r²SCAN run on Bi3Au8Ba (P3m1, #156) finished: states at the Fermi level per eV per atom of its element (Ba 5d) = 0.25, states at the Fermi level per eV per atom of its element (Au 5d) = 0.048, states at the Fermi level per eV per atom of its element (Bi 6s) = 0.017, states at the Fermi level per eV per atom of its element (Bi 6p) = 0.32
r²SCAN+U run on MoNaF4 (P21/c, #14) finished: mean Bader charge (Na) = 0.91 e, mean Bader charge (Mo) = 2.18 e, mean Bader charge (F) = -0.77 e
r²SCAN run on RhAgNaF6 (P42nm, #102) finished: states at the Fermi level per eV per atom of its element (Ag 4d) = 0.68, states at the Fermi level per eV per atom of its element (Rh 4d) = 1.41, states at the Fermi level per eV per atom of its element (F 2p) = 0.15
r²SCAN run on ZnCuRu2Y4 (R-3m, #166) finished: reflectance (450 nm) = 49 %, reflectance (550 nm) = 46 %, reflectance (633 nm) = 50 %, reflectance (650 nm) = 51 %
r²SCAN run on Al2Pd5Ge (Pbam, #55) finished: interband ε2 (3 eV) = 9.2, interband ε2 (5 eV) = 6.8
r²SCAN run on Ni4TaP2 (P42/mnm, #136) finished: states at Fermi level with spin-orbit coupling = 0.62 per eV per atom, cohesive energy with spin-orbit coupling = 5.25 eV/atom
r²SCAN+rVV10 run on LaNaBr4 (P2/c, #13) finished: mean Bader basin volume (Na) = 9.5 Å³, mean Bader basin volume (La) = 22.1 Å³, mean Bader basin volume (Br) = 42.0 Å³
r²SCAN run on Ag2RhMg (P4/mmm, #123) finished: field gradient Vzz (Ag) = 8.66 ×10²¹ V/m², field gradient's asymmetry (Ag) = 0.17
HSE run on CrTl3S3 (P21/m, #11) finished: calculated band gap = 0.7 eV
r²SCAN run on Sn6Co4La (I-42m, #121) finished: quadrupole coupling size (Co) = 13.3 MHz, highest NQR line (Co) = 2.70 MHz
r²SCAN+U run on MoFeLaCaO6 (Pc, #7) finished: nearest neighbours (Fe–O) = 1.99 Å, nearest neighbours (Mo–O) = 1.99 Å, nearest neighbours (Ca–O) = 2.37 Å, nearest neighbours (La–O) = 2.39 Å
r²SCAN run on RuLaSi2 (P21/m, #11) finished: nearest neighbours (Ru–Si) = 2.39 Å, nearest neighbours (La–Si) = 3.05 Å
r²SCAN run on Ba3O2F (Immm, #71) finished: reflectance (450 nm) = 2 %, reflectance (550 nm) = 5 %, reflectance (633 nm) = 67 %, reflectance (650 nm) = 72 %
r²SCAN run on InAg3 (I4/mmm, #139) finished: electrons per atom (filled shells, Ag 4d) = 9.8, band centre from the Fermi level (filled shells, Ag 4d) = -5.13 eV, electrons per atom (filled shells, In 5s) = 1.4, band centre from the Fermi level (filled shells, In 5s) = -5.99 eV, electrons per atom (filled shells, In 5p) = 2.6, band centre from the Fermi level (filled shells, In 5p) = -3.33 eV
HSE run on Cu2BaF6 (P21/m, #11) finished: calculated band gap = 4.8 eV
HSE run on PtCu4Au4 (I4/mmm) finished: calculated band gap = 0.0 eV
r²SCAN run on SnScLa2O (P4/mmm, #123) finished: wavelength (dip in reflectance) = 450 nm, reflectance (dip in reflectance) = 44 %
r²SCAN run on GaMn3N (Pm-3m, #221) finished: permittivity at 633 nm (ε1) = 1.5, permittivity at 633 nm (ε2) = 14
r²SCAN with spin–orbit coupling run on CaGeBr (R-3m) finished: valence spin splitting = 0.00 meV, valence spin splitting coefficient α = 0.00 eV Å, conduction spin splitting = 0.00 meV, conduction spin splitting coefficient α = 0.00 eV Å
r²SCAN with spin–orbit coupling run on Sr2GeS4 (Pnma, #62) finished: r2SCAN gap with the coupling = 3.00 eV
r²SCAN run on Nd2NF3 (C2/m, #12) finished: hole mass (along b) = 0.77 m_e, hole mass (along c) = 12 m_e
r²SCAN+rVV10 run on CsMgI3 (P63/mmc) finished: hole mass (in the ab plane) = 0.89 m_e, hole mass (along c) = 1.6 m_e
r²SCAN+rVV10 run on Li2KBr3 (Immm, #71) finished: formation energy = -1.8 eV/atom
r²SCAN+rVV10 run on IrPd2Te6 (C2/m, #12) finished: interband ε2 (3 eV) = 11, interband ε2 (5 eV) = 6.0